crystal & system & functional & remark & free-hole optical mass m$_{opt}$ [m_0] & unscreened plasma energy ħω_p [eV] \\
\hline
GaAlAs2 (P-4m2) with Zn on 12.5% of the Ga sites (1.4×10²¹ cm⁻³) & ordered alloy, periodic array of neutral dopants, at the undoped r2SCAN lattice, no spin-orbit coupling & TASK on r2SCAN geometries & the same calculation in HSE06 missed its lab check & 0.511 & 1.92 \\
crystalline Si$_{3}$Ge (P-4m2) with 7.5×10²⁰ cm⁻³ of Be impurities at 2.08% Si-site occupancy & ordered alloy, periodic neutral dopants, site beside 2 Si and 2 Ge, undoped r2SCAN lattice, site symmetry mm2, no SOC & TASK on r2SCAN geometries & the same calculation in HSE06 missed its lab check; another form is close in energy, and other methods may prefer it & 0.361 & 2.40 \\
BAs (F-43m) with Mg on 6.25% of the B sites (2.3×10²¹ cm⁻³) & periodic array of neutral dopants, at the undoped r2SCAN lattice, no spin-orbit coupling & LAK on r2SCAN geometries & the same calculation in HSE06 missed its lab check; the mass is rough, as the band is strongly mixed & 0.447 & 2.65 \\
3C-SiC (space group F-43m) with 1.56% of the Si atoms replaced by B (7.6×10²⁰ cm⁻³) & periodically repeated neutral dopants, lattice constants fixed at the undoped r2SCAN values, no SOC & LAK on r2SCAN geometries & the same calculation in HSE06 missed its lab check & 0.719 & 1.20 \\
AlP (F-43m) with Mg on 3.12% of the Al sites (7.6×10²⁰ cm⁻³) & periodic array of neutral dopants, at the undoped r2SCAN lattice, no spin-orbit coupling & TASK on r2SCAN geometries & the same calculation in HSE06 missed its lab check & 0.683 & 1.24 \\
F-43m phase of BAs with Zn-for-B substitution at 3.12% of the B positions (doping level 1.1×10²¹ cm⁻³) & periodically repeated neutral dopants, lattice constants fixed at the undoped r2SCAN values, no SOC & TASK on r2SCAN geometries & the same calculation in HSE06 missed its lab check & 0.326 & 2.20 \\
GaSb (space group F-43m) doped with 5.5×10²⁰ cm⁻³ C occupying 3.12% of the Sb sublattice & non-SOC calculation, ordered array of charge-neutral dopants, undoped r2SCAN+rVV10 cell parameters & TASK on r2SCAN geometries & the same calculation in HSE06 missed its lab check & 0.317 & 1.55 \\
C_N-doped cubic BN (F-43m) at 3.12% N-site occupancy (2.7×10^21 cm^-3) & neutral dopant in a -43m configuration, repeated periodically, cell clamped at the dopant-free r2SCAN lattice, SO coupling ignored & TASK on r2SCAN geometries & the same calculation in HSE06 missed its lab check; another form is close in energy, and other methods may prefer it & 0.743 & 2.22 \\